orthorhombic V<sub>3</sub>Rh<sub>3</sub>Co<sub>2</sub> [#71], at 4 GPa | DFT-PBEsol | net moment 0.1 μB/atom
tetragonal ordered Fe<sub>3</sub>Ga<sub>0.5</sub>Al<sub>0.5</sub> [#123] | DFT-HSE06 (remark: doubtful: it relaxed to a cell whose proportions differ from the given one's by over 8%) | net moment 2.1 μB/atom
monoclinic HNiOCl [#8], uud state | DFT-PBEsol | net moment 0.2 μB/atom
ReNbS4 [R3m], on the lattice of ReVS4 | rev-vdW-DF2 | net moment 0.0 μB/atom